Compound  Space group  System  Method  Remark  Result
Ga<sub>2</sub>AuLa  R-3m  (0001) in-plane biaxial strain of +3%, no out-of-plane cell relaxation  HSE06  -  density of states within about 0.2 eV of the Fermi level 0.380 states/eV per atom; mean Fermi velocity 6.801 10⁵ m/s; energy relative to the unstrained cell 26.25 meV/atom; mean in-plane stress, positive in tension 5.707 GPa
NiRu<sub>5</sub>  P-6m2  under uniaxial strain of +1.2% in the [1-100] direction  r2SCAN+rVV10  -  density of states within about 0.2 eV of the Fermi level 0.910 states/eV per atom; energy relative to the unstrained cell 2.627 meV/atom; uniaxial stress, positive in tension 5.438 GPa
W<sub>2</sub>V<sub>2</sub>CN<sub>3</sub>  Pmm2  -  PBEsol  -  density of states within about 0.2 eV of the Fermi level 0.291 states/eV per atom; shear modulus (Hill average) 246.1 GPa; Young's modulus (Hill average) 603.8 GPa; Poisson's ratio (Hill average) 0.227; longitudinal speed of sound in a polycrystal 7.745 km/s; transverse speed of sound in a polycrystal 4.604 km/s
ZnNiPt<sub>2</sub>  Cmmm  -  vdW-DF2  -  density of states within about 0.2 eV of the Fermi level 1.131 states/eV per atom; mean Fermi velocity 2.978 10⁵ m/s; Drude plasma energy (mean over directions) 5.105 eV; resistivity times mean free path, ρλ (mean over directions) 7.387 10⁻¹⁶ Ω m²
Sc<sub>2</sub>AsSe  P4/mmm  -  TM  -  density of states within about 0.2 eV of the Fermi level 0.389 states/eV per atom; mean Fermi velocity 6.323 10⁵ m/s
MoW<sub>3</sub>C<sub>4</sub>  P-6m2  -  revTPSS  -  density of states within about 0.2 eV of the Fermi level 0.161 states/eV per atom
Al<sub>2</sub>Ti<sub>3</sub>Hf  P-3m1  -  r²SCAN  -  density of states within about 0.2 eV of the Fermi level 0.958 states/eV per atom
MoTi<sub>2</sub>TaP<sub>4</sub>  Pmm2  -  PBEsol  -  density of states within about 0.2 eV of the Fermi level 0.640 states/eV per atom; spin polarisation near the Fermi level -14.11 %; shear modulus (Hill average) 108.7 GPa; Young's modulus (Hill average) 271.0 GPa; largest spin moment on one atom 0.200 μB; Poisson's ratio (Hill average) 0.246
PdAuLaGe<sub>2</sub>  I-4m2  -  HSE12  -  density of states within about 0.2 eV of the Fermi level 0.280 states/eV per atom
Al<sub>2</sub>Zn<sub>2</sub>Sr  I4/mmm  -  WC  -  density of states within about 0.2 eV of the Fermi level 0.363 states/eV per atom
ZrLiSe<sub>2</sub>  P-3m1  -  r²SCAN  -  density of states within about 0.2 eV of the Fermi level 0.406 states/eV per atom; mean Fermi velocity 5.166 10⁵ m/s
SnAu<sub>2</sub>MgBa  I-4m2  -  PBEsol  -  density of states within about 0.2 eV of the Fermi level 0.534 states/eV per atom; shear modulus (Hill average) 19.81 GPa; Young's modulus (Hill average) 53.85 GPa; elastic constant C11 92.94 GPa; elastic constant C12 41.03 GPa; elastic constant C13 56.24 GPa
Al<sub>3</sub>Ru  Pm-3n  -  r²SCAN  -  density of states within about 0.2 eV of the Fermi level 0.348 states/eV per atom
InAg  Amm2  -  LDA  doubtful  density of states within about 0.2 eV of the Fermi level 0.378 states/eV per atom
SnSiC  P-3m1  under uniaxial strain of -1.5% in the [1-100] direction  r²SCAN  -  density of states within about 0.2 eV of the Fermi level 0.083 states/eV per atom; energy relative to the unstrained cell 2.442 meV/atom; uniaxial stress, positive in tension -2.841 GPa
HfCoZn  Cmcm  -0.75% uniaxial strain along [100]  HSE06  -  density of states within about 0.2 eV of the Fermi level 0.355 states/eV per atom; energy relative to the unstrained cell 0.405 meV/atom; uniaxial stress, positive in tension -1.283 GPa
LaNi  Cmcm  -  vdW-DF  -  density of states within about 0.2 eV of the Fermi level 0.988 states/eV per atom; mean Fermi velocity 3.406 10⁵ m/s
Cu<sub>2</sub>ZrCa  P4/mmm  -  optB88-vdW  -  density of states within about 0.2 eV of the Fermi level 0.940 states/eV per atom
β-MnB  -  under biaxial strain of +2% in the (100) plane  HSE06  doubtful: it relaxed to a cell whose proportions differ from the given one's by over 8%  density of states within about 0.2 eV of the Fermi level 0.270 states/eV per atom; spin polarisation near the Fermi level -30.40 %; largest spin moment on one atom 3.423 μB; energy relative to the unstrained cell 9.022 meV/atom; mean in-plane stress, positive in tension 7.422 GPa
AlCo<sub>4</sub>Nb  F-43m  under uniaxial strain of +1.5% in the [001] direction  LAK  -  density of states within about 0.2 eV of the Fermi level 1.143 states/eV per atom
TaZrBa<sub>2</sub>O<sub>6</sub>  Fm-3m  in the unit cell of Ba<sub>2</sub>TiTaO<sub>6</sub>  r2SCAN+rVV10  -  density of states within about 0.2 eV of the Fermi level 0.177 states/eV per atom
fluorite-type CoSi2  Fm-3m  -  WC  -  density of states within about 0.2 eV of the Fermi level 0.343 states/eV per atom; mean Fermi velocity 7.508 10⁵ m/s
In2GaAs2Sb  P3m1  -0.8% uniaxial strain along [0001]  r2SCAN+SOC  -  density of states within about 0.2 eV of the Fermi level 0.030 states/eV per atom; energy relative to the unstrained cell 0.551 meV/atom; uniaxial stress, positive in tension -0.768 GPa
trigonal BaSi2  P-3m1  -  WC  -  density of states within about 0.2 eV of the Fermi level 0.371 states/eV per atom; mean Fermi velocity 5.882 10⁵ m/s